First-principles data

With one-shot HSE06 on r²SCAN+rVV10 orbitals and geometries, we obtain for a free-standing (011) slab of polar orthorhombic (Pca21) ZrO₂ with 8 cation layers (polar axis c, with 3 HF taken up on each face per 38 Å² cell) (remark: not checked against measurements; includes the effect of the field from its faces' net charge; rough, as the bare film leaves this phase) a total-energy change on adsorption per HF added to the pristine slab (negative if stabilizing) of -1.493 eV.
With PBEsol on r²SCAN+rVV10 geometries, we obtain for a free-standing (011) film of 12 cation layers cut from polar orthorhombic (Pca21) Hf0.5Zr0.5O2 (polar axis c, Hf and Zr in alternate planes, with 1 × (OH⁻ added on the positive face and H⁺ added on the negative face) per 37 Å² cell) (remark: not checked against measurements; rough, as the bare film leaves this phase) an E(products) − E(reactants) per pair of charges put on the faces when the bare slab takes up H₂O of -1.325 eV.
With LDA on r²SCAN+rVV10 geometries, we obtain for a t-HfO₂ (100) slab in vacuum (P42/nmc, 8 cation layers) (indexed on a 3.6 × 3.6 × 5.2 Å cell, with 1 HCl taken up on each face per 37 Å² cell) (remark: not checked against measurements; rough, as the bare film leaves this phase) a total-energy change on adsorption per HCl added to the pristine slab (negative if stabilizing) of -2.027 eV.
With PBEsol on r²SCAN+rVV10 geometries, we obtain for a substrate-free film of 2 cation layers cut parallel to (0001) from a wurtzite-type GaN crystal (P63mc) (2×2 cell, with 3 × (OH⁻ added on the positive face and H⁺ added on the negative face) per 35 Å² cell) (remark: not checked against measurements; rough, as the bare film leaves this phase) an E(products) − E(reactants) per pair of charges put on the faces when the bare slab takes up H₂O of -1.615 eV.
Calculations on a substrate-free film of 2 cation layers cut parallel to (0001) from a wurtzite-type ZnO crystal (P63mc) (2×2 cell, with 1 × (O²⁻ added on the positive face and O²⁻ taken off on the negative face) per 36 Å² cell, faces named by its polarization as cut) with r²SCAN on r²SCAN+rVV10 geometries (remark: not checked against measurements; the film left that phase as it relaxed, and what it became depends on the search; the phase may yet survive in DFT; rough, as the bare film leaves this phase) yield a formation energy per surface charge pair, referenced to the bare film (negative values are favorable) of -0.039 eV.